BaSn₃Te₄ (Pm3̄m, cubic) was studied in DFT (LDA), where its K_0 equals 46 GPa.
VH (vanadium monohydride) (Cccm, orthorhombic) (on the lattice of TaH) was studied in r2SCAN+rVV10, where its average DOS within approximately ±0.2 eV of the Fermi level equals 0.414 states/eV per atom and its ⟨v_F⟩ equals 3.467 10⁵ m/s.
Within SCAN, Sc₆Bi₂PS₃ (C2/m, monoclinic) is found to have an average DOS within approximately ±0.4 eV of the Fermi level of 0.418 states/eV per atom.
Within DD-r2SCANH, K₂NaTa₃O₉ (P3̄m1, trigonal) is found to have a calculated smallest direct gap of 4.508 eV.
zinc-blende ZnSe (F-43m) (-3% uniaxial strain along [111]) was studied in PET-MAD-S 1.6 (machine-learned potential), where its energy difference ΔE with respect to the unstrained lattice equals 6.845 meV/atom and its uniaxial stress σ (positive in tension) equals -3.114 GPa.
Hf₂ZrGa₃Al₆ (Fmmm, orthorhombic) was studied in MS-B86bl, where its volume per atom equals 17 A^3/atom.
In₄GaP₅ (I4̄, tetragonal) (-4.5% uniaxial strain along [100]) was studied in MACE-MPA-0 (machine-learned potential), where its energy difference ΔE with respect to the unstrained lattice equals 10.51 meV/atom and its uniaxial stress σ (positive in tension) equals -2.856 GPa.
Ti₃S₂Te₄ (P3m1, trigonal) (at 6 GPa) was studied in DFT (LDA), where its volume per atom equals 20 A^3/atom.
BaSr₃Mg₂P₄ (Cm, monoclinic) was studied in DFT (LDA), where its calculated energy band gap equals 1.1 eV.
TlCaRhI6 (P312) was studied in DFT-PBEsol, where its single-crystal elastic constant C13 equals 11.50 GPa, its single-crystal elastic constant C33 equals 17.08 GPa, its single-crystal elastic constant C44 equals 7.43 GPa, its isotropic Poisson ratio (VRH) equals 0.357, its polycrystalline longitudinal sound velocity equals 2.074 km s⁻¹ and its transverse wave speed c_T in a polycrystalline solid equals 0.978 km s⁻¹.
Sr₂ScAgO₄ (P4/mmm, tetragonal) was studied in DFT-PBEsol, where its K_0 equals 97 GPa.
BaSr₃Mg₂As₃P (Cm, monoclinic) was studied in mBEEF, where its volume per atom equals 29 A^3/atom.
CuSn₂Sb (R3m, rhombohedral) was studied in PET-OMAD-S (machine-learned potential), where its volume per atom equals 24 A^3/atom.
Within DFT-r2SCAN, BeCd₂ZnTe₄ (R3m, rhombohedral) is found to have a min. optical phonon freq. at Γ (imag. as negative) of 24.71 cm-1, a one-third of the trace of the high-frequency dielectric tensor of 7.468 and a directionally averaged long-wavelength refractive index of 2.733.
Within r2SCAN+rVV10, CdPt₂Si₂ (C2/m, monoclinic) (on the lattice of MgPt2Si2) is found to have an average DOS within approximately ±0.2 eV of the Fermi level of 0.310 states/eV per atom.
MgTlAsCl₆ (P312, trigonal) (on the lattice of MgTlSbCl6) was studied in DFT (LDA) (remark: doubtful: it relaxed to a cell whose proportions differ from the given one's by over 8%; without LO-TO splitting), where its highest Γ-point phonon frequency equals 295 cm-1.
HgZn₄Se₂Te₃ (R3m, rhombohedral) (-2.4% uniaxial strain along [11-20]) was studied in Hartree-Fock, where its energy difference ΔE with respect to the unstrained lattice equals 3.588 meV/atom and its uniaxial stress σ (positive in tension) equals -1.607 GPa.
Within DFT-r2SCAN, LiAg₃HfSe₄ (P4̄3m, cubic) is found to have a CBM effective mass of 0.28 mₑ.
Within DFT-HSE06, Pt3Cu2 (R-3m) is found to have a K_0 of 216 GPa.
YTaN₂O (Ima2, orthorhombic) was studied in r2SCAN-L, where its CBM effective mass equals 0.47 mₑ.
Within DFT-HSE06, Zr₂BiSb (R3m, rhombohedral) is found to have an average DOS within approximately ±0.2 eV of the Fermi level of 0.189 states/eV per atom and a ⟨v_F⟩ of 3.134 10⁵ m/s.
Within DFT (LDA), Ti₃MoRh₂ (P4/mmm, tetragonal) (remark: doubtful: it includes the strain energy of another functional's geometry) is found to have an enthalpy of formation of -0.6 eV atom⁻¹.
Within DFT-r2SCAN, PbNi2Sn2O7 (I4/mmm) (remark: not the ground state) is found to have a largest local magnetic moment (spin contribution) of 1.688 Bohr magnetons.
Cs₃RbLi₂P₂ (Pm, monoclinic) was studied in DFT-PBEsol (remark: doubtful), where its static k value equals 15.
Within DFT (LDA), PbPtWO₆ (P312, trigonal) is found to have an enthalpy of formation of -1.7 eV atom⁻¹.
Sn₂Se (P6₃/mmc, hexagonal) was studied in HISS, where its calculated energy band gap equals 0.0 eV.
Within optPBE-vdW, Ti₃Mo₂Cu (P4/mmm, tetragonal) is found to have an average DOS within approximately ±0.2 eV of the Fermi level of 1.147 states/eV per atom.
WPd₂Ag (P4/mmm, tetragonal) (+1.5% biaxial strain in the (001) plane) was studied in DFT-r2SCAN, where its lattice strain perpendicular to the (001) planes equals -1.588 %.
Cu₃Ni (Pmm2, orthorhombic) (on the lattice of Cu3Al) was studied in DFT-PBEsol, where its electron-phonon coupling constant λ equals 0.125 and its conduction-electron mean free path at 300 K equals 21.45 nm.
MgZnSn2As4 (I-4) was studied in PET-OMat-S (machine-learned potential), where its K_0 equals 49 GPa.
Zr₂NbCo₂ (Immm, orthorhombic) (+3.6% biaxial strain in the (001) plane, other dimensions held) was studied in DFT-HSE06, where its calculated energy band gap equals 0.0 eV.
ZrFe₂Ga (Fm3̄m, cubic) was studied in MS2, where its volume per atom equals 13 A^3/atom.